Computed values

At the PBEsol level, perovskite SrTiO3 with 2 La for Sr and 2 Ga for Ti in 8 formula units (one quasi-random cell, stress-free) (remark: not checked against measurements) shows a formation energy relative to 0.75 perovskite SrTiO3 + 0.25 perovskite LaGaO3 of 6.1 meV per formula unit.